Within r2SCAN meta-GGA, Mn impurity in HfN [Fm-3m] (rich limits from the elemental reference phases or the onset of spontaneous vacancy formation, neglecting secondary compound phases) (remark: this method missed its lab check) is found to have an equilibrium activation energy for diffusion by the Hf vacancy mechanism, relative to its most stable site (Hf-rich limit) of 4.58 eV, an equilibrium activation energy for diffusion by the N vacancy mechanism, relative to its most stable site (Hf-rich limit) of 5.20 eV, an equilibrium activation energy for diffusion by the Hf vacancy mechanism, relative to its most stable site (N-rich limit) of 3.70 eV and an equilibrium activation energy for diffusion by the N vacancy mechanism, relative to its most stable site (N-rich limit) of 7.85 eV.